Sn_Se in 2H-MoSe2 was studied in HSE06, where its distance from the Sn atom to its nearest neighbour, Mo (charge 0) equals 2.89 Å, its displacement of the Sn atom from the lattice site (charge 0) equals 0.50 Å, its distance from the Sn atom to its nearest neighbour, Mo (charge -1) equals 2.83 Å and its displacement of the Sn atom from the lattice site (charge -1) equals 0.43 Å.